Simulation summary

We ran DFT-r2SCAN on AcPdO3 (space group Pnma) and found that its ΔHf is -2.15 eV atom⁻¹.
When PdAgGa2 (space group P2_1) is calculated with DFT-r2SCAN, the D_calc is 9.31 g/cc, the formation energy with respect to competing phases is 64 meV per atom, the cohesive energy (E_coh) is 3.44 eV atom⁻¹ and the DOS at EF is 0.32 per eV per atom.
We ran DFT-r2SCAN on CmB2 (space group P6/mmm) and found that its volume per atom is 12.5 Å3/atom.
When BaAgP (space group P-6m2) is calculated with HSEsol, the calculated min. direct gap is 1.44 eV, the calculated band gap including spin-orbit coupling is 0.57 eV, the D_calc is 6.05 g/cc and the formation energy with respect to competing phases is 20 meV per atom.
When SrCu2RhN3 (space group Pmm2) is calculated with DFT-r2SCAN, the ΔHf is -0.06 eV atom⁻¹.
We ran DFT-r2SCAN on Ag2ZnRuO4 (space group C2/m) and found that its calculated min. direct gap is 0.18 eV.
We ran DFT-r2SCAN on TbInSiO5 (space group C2/c) and found that its volume per atom is 13.3 Å3/atom.
When Mg6Bi3As (space group R-3) is calculated with DFT-r2SCAN, the volume per atom is 29.5 Å3/atom.